{"compound": "TlGa3Al2Sb6", "space_group": "P3m1", "method": "GGA-PBEsol", "lowest zone-center optical phonon frequency (negative if imaginary) [1/cm]": 21.28}